Relaxed structures from a DFT study of interstitial Mo in SiC (P63mc); 4H polytype

They can include metastable forms, forms that only their symmetry keeps from distorting, and reference structures, such as a clean host or a free molecule. Many lattices were held, and may come from another functional. Learned potentials proposed many of the starting structures, and made any amorphous part.

A supercell with the defect (80 C, 1 Mo and 80 Si atoms, charge +3, net moment 1 μB), relaxed in HSE06:
161
Lattice="-6.1558 10.6622 0 7.6948 -2.6655 -10.0772 -12.3116 -5.3311 0" pbc="T T T"
Si 0.005 -5.326 -10.074
Si -4.618 -2.667 -10.075
Si -1.542 -2.666 -10.069
Si 1.537 -2.668 -10.073
Si -3.078 0 -10.069
Si -0.001 -0.001 -10.07
C -10.884 2.727 -8.261
C -6.161 -5.336 -8.196
C -3.082 -5.33 -8.186
C -7.697 -2.768 -8.234
C -4.625 -2.662 -8.183
C -1.542 -2.665 -8.184
C 1.534 -2.668 -8.187
C 4.605 -2.662 -8.193
C -9.238 -0.024 -8.209
C -6.182 0.013 -8.166
C -3.084 0.005 -8.181
C -0.002 -0.002 -8.185
C 3.071 -0.018 -8.189
C -7.676 2.69 -8.211
C -4.521 2.722 -8.23
C -1.518 2.672 -8.19
C 1.544 2.661 -8.188
C -6.15 5.335 -8.184
C -3.063 5.347 -8.192
C 0.004 5.334 -8.191
Si -9.382 1.863 -8.015
Si -5.975 1.872 -7.662
Si -4.631 -6.187 -7.56
Si -6.138 -3.586 -7.558
Si -3.078 -3.547 -7.554
Si -0.001 -3.545 -7.556
Si -7.687 -1.09 -7.65
Si -1.538 -0.891 -7.554
Si 1.531 -0.899 -7.557
Si 4.61 -0.893 -7.557
Si 3.053 1.736 -7.557
Si -3.029 1.777 -7.557
Si 0.004 1.769 -7.558
Si -1.538 4.445 -7.558
Si 1.509 4.421 -7.553
Si -7.692 4.482 -7.554
Si -4.592 4.489 -7.556
Si -3.084 7.117 -7.559
Si -0.045 7.101 -7.561
Si -4.605 -0.896 -7.538
Mo -7.864 0.996 -6.639
C -7.695 -6.222 -5.663
C -9.237 -3.56 -5.665
C -6.156 -3.557 -5.665
C -3.078 -3.557 -5.662
C -10.797 -0.911 -5.661
C -4.595 -0.904 -5.655
C -1.537 -0.891 -5.663
C 1.539 -0.889 -5.664
C -12.308 1.775 -5.667
C -3.075 1.778 -5.667
C -0.005 1.768 -5.665
C -10.77 4.438 -5.666
C -4.613 4.45 -5.665
C -1.542 4.444 -5.666
C -7.687 4.472 -5.664
C -6.154 7.116 -5.663
C -3.077 7.11 -5.664
C -7.667 -0.917 -5.634
C -6.118 1.762 -5.63
C -9.267 1.786 -5.505
Si -6.164 -5.336 -5.034
Si -7.698 -2.71 -5.024
Si -4.608 -2.679 -5.031
Si -1.537 -2.664 -5.039
Si -6.069 -0.051 -4.951
Si -3.059 0 -5.036
Si 0.001 -0.006 -5.043
Si 3.075 -0.01 -5.042
Si 1.527 2.636 -5.033
Si -10.828 2.696 -4.985
Si -4.576 2.691 -5.027
Si -1.532 2.67 -5.042
Si -9.24 5.345 -5.032
Si -3.07 5.34 -5.039
Si -0.019 5.331 -5.031
Si -6.136 5.357 -5.033
Si -4.614 8.001 -5.044
Si -1.546 8 -5.039
Si -9.327 -0.099 -4.926
Si -7.651 2.795 -4.928
C -9.232 -5.332 -3.152
C -3.082 0 -3.155
C -0.004 -0.001 -3.153
C -4.619 2.665 -3.15
C -1.537 2.669 -3.16
C -3.076 5.33 -3.15
C -7.697 7.994 -3.153
C -4.617 7.995 -3.153
C -10.774 -2.669 -3.148
C -7.696 -2.666 -3.146
C -4.616 -2.666 -3.15
C -12.312 0 -3.146
C -9.24 -0.013 -3.095
C -6.151 -0.006 -3.11
C -13.849 2.665 -3.149
C -10.781 2.668 -3.118
C -7.689 2.672 -3.099
C -12.307 5.33 -3.146
C -9.23 5.328 -3.15
C -6.153 5.331 -3.149
Si -10.775 -4.445 -2.535
Si -7.691 -4.445 -2.529
Si -12.314 -1.779 -2.52
Si -9.237 -1.804 -2.491
Si -6.15 -1.792 -2.501
Si -3.074 -1.776 -2.522
Si -13.851 0.89 -2.522
Si -10.791 0.891 -2.491
Si -7.689 0.883 -2.492
Si -4.604 0.892 -2.504
Si -1.547 0.895 -2.544
Si -15.389 3.552 -2.541
Si -12.322 3.559 -2.507
Si -9.245 3.568 -2.492
Si -6.134 3.569 -2.494
Si -3.071 3.552 -2.53
Si -10.764 6.224 -2.525
Si -7.691 6.223 -2.52
Si -4.614 6.219 -2.533
Si -6.159 8.882 -2.539
C -1.568 0.904 -0.657
C -10.776 -4.441 -0.632
C -12.313 -1.776 -0.622
C -9.233 -1.782 -0.608
C -6.154 -1.78 -0.615
C -13.853 0.89 -0.618
C -10.776 0.89 -0.608
C -7.697 0.888 -0.613
C -4.621 0.888 -0.619
C -3.081 3.54 -0.641
C -15.388 3.554 -0.637
C -12.315 3.559 -0.61
C -9.235 3.556 -0.609
C -6.152 3.554 -0.611
C -13.838 6.226 -0.632
C -10.753 6.229 -0.636
C -7.688 6.22 -0.625
C -4.616 6.209 -0.633
C -9.23 8.889 -0.627
C -6.158 8.887 -0.634
Si -0.048 0.024 -0.099
Si -15.376 5.336 -0.07
Si -3.079 5.303 -0.051
Si -4.616 7.982 -0.071
Si -10.777 -2.661 -0.002
Si -3.088 0 -0.007
Si -13.858 2.667 -0.023
Si -4.619 2.658 0.001
Si -1.544 2.668 -0.013
Si -12.283 5.348 -0.048
Si -9.224 5.334 -0.001
Si -6.159 5.327 -0.002
Si -10.765 8.002 -0.004
Si -7.701 7.994 -0.01
